First-principles data

- Zn3V2O8 (space group P-1), at 10 GPa: MACE-MPA-0 (machine-learned potential) (remark: without LO-TO splitting) highest optical phonon frequency at Γ 846 cm^-1
- NbMo2 (space group Cmcm, orthorhombic), at p = 2 GPa: r²SCAN (remark: without LO-TO splitting) highest optical phonon frequency at Γ 266 cm^-1
- InHf2Ti (space group P4/mmm, tetragonal): PBEsol (remark: without LO-TO splitting) highest optical phonon frequency at Γ 248 cm^-1
- La4Mg3Ga (space group R-3m, rhombohedral): PET-OMAD-S (machine-learned potential) (remark: without LO-TO splitting) highest optical phonon frequency at Γ 200 cm^-1
- K5AuI4 (space group I4/mmm, tetragonal): PET-MAD-S 1.6+D3(BJ) (machine-learned potential) (remark: without LO-TO splitting) highest optical phonon frequency at Γ 137 cm^-1
- Ti2SSeTe2 (space group P3m1, trigonal): rVV10 (remark: without LO-TO splitting) highest optical phonon frequency at Γ 326 cm^-1
- Ge5Si2C (space group Cmm2), at 16 GPa: r²SCAN (remark: without LO-TO splitting) highest optical phonon frequency at Γ 704 cm^-1
- Y4ZrCu (space group P4/mmm, tetragonal): PBEsol (remark: without LO-TO splitting) highest optical phonon frequency at Γ 147 cm^-1
- BaCu3O4 (space group Cmmm, orthorhombic), +3% biaxial strain in (010), no Poisson relaxation: r²SCAN (remark: without LO-TO splitting) highest optical phonon frequency at Γ 548 cm^-1
- MgGe4Se5 (space group C2/m, monoclinic): PBEsol (remark: without LO-TO splitting) highest optical phonon frequency at Γ 226 cm^-1
- TiAg (space group Pmma, orthorhombic): MACE-MPA-0 (machine-learned potential) (remark: without LO-TO splitting) highest optical phonon frequency at Γ 191 cm^-1
- Pb2C (space group I-4m2, tetragonal): HSE06 (remark: without LO-TO splitting) highest optical phonon frequency at Γ 542 cm^-1
- VGaF6 (space group R-3, rhombohedral), ε_biax = +0.75% in the (0001) plane: LDA (remark: doubtful: it relaxed to a cell whose proportions differ from the given one's by over 8%; without LO-TO splitting) highest optical phonon frequency at Γ 617 cm^-1
- LiHgBr3 (space group C2/m, monoclinic): rVV10 (remark: without LO-TO splitting) highest optical phonon frequency at Γ 271 cm^-1
- In3Ga2P3Sb2 (space group R3m, rhombohedral), +2% strain applied along the [1-100] axis: PET-OMat-S+D3(BJ) (machine-learned potential) (remark: without LO-TO splitting) highest optical phonon frequency at Γ 346 cm^-1
- W2TiSi2C5 (space group R3m, rhombohedral): PBEsol (remark: without LO-TO splitting) highest optical phonon frequency at Γ 766 cm^-1
- Ga3Al2N4P (space group R3m, rhombohedral): PBEsol (remark: without LO-TO splitting) highest optical phonon frequency at Γ 716 cm^-1
- Hf2WNi (space group P4/mmm): SevenNet-l3i5 (machine-learned potential) (remark: without LO-TO splitting) highest optical phonon frequency at Γ 151 cm^-1
- beta′-MoO3: PBEsol (remark: without LO-TO splitting) highest optical phonon frequency at Γ 1017 cm^-1 [experiment: MoO3 (Pnma): highest zone-centre phonon 996 cm⁻¹ (298 K, b_u Mo-O1 stretch, infrared spectroscopy)]
- Cu3Au-type VPt3, +3% [001] uniaxial strain, lateral dimensions fixed: GAM (remark: without LO-TO splitting) highest optical phonon frequency at Γ 197 cm^-1
- Mg2CdO3 (space group Immm, orthorhombic): PBEsol (remark: without LO-TO splitting) highest optical phonon frequency at Γ 506 cm^-1
- Zr3TiV4Ge4 (space group I4mm, tetragonal): PBEsol (remark: without LO-TO splitting) highest optical phonon frequency at Γ 315 cm^-1
- Au2SiTe3 (space group Cmc21, orthorhombic): MACE-MPA-0+D3(BJ) (machine-learned potential) (remark: without LO-TO splitting) highest optical phonon frequency at Γ 333 cm^-1
- Mg3ZnSe4 (space group R-3m): MACE-MPA-0 (machine-learned potential) (remark: without LO-TO splitting) highest optical phonon frequency at Γ 321 cm^-1
- CoNiW2As4 (space group P-3m1, trigonal): PBEsol (remark: without LO-TO splitting) highest optical phonon frequency at Γ 278 cm^-1
- BaZnBiBr (space group R-3m, rhombohedral): PET-OMAD-S (machine-learned potential) (remark: without LO-TO splitting) highest optical phonon frequency at Γ 133 cm^-1
- Na2SnTeO6 (space group R3, rhombohedral): r²SCAN (remark: without LO-TO splitting) highest optical phonon frequency at Γ 678 cm^-1
- LaYHgZn (space group F-43m, cubic): AM05 (remark: without LO-TO splitting) highest optical phonon frequency at Γ 141 cm^-1
- SrCuO6I (space group P312, trigonal), +1.5% [1-100] uniaxial strain, lateral dimensions fixed: r²SCAN (remark: without LO-TO splitting) highest optical phonon frequency at Γ 698 cm^-1
- NiPtAl2 (space group P4/mmm, tetragonal), -0.8% strain applied along the [001] axis: r²SCAN (remark: without LO-TO splitting) highest optical phonon frequency at Γ 343 cm^-1
- NiAs-type TiSe, ε_biax = -1% in the (11-20) plane: HISS (remark: without LO-TO splitting) highest optical phonon frequency at Γ 302 cm^-1
- CdAl2Te4 (space group P-42m): r²SCAN (remark: without LO-TO splitting) highest optical phonon frequency at Γ 349 cm^-1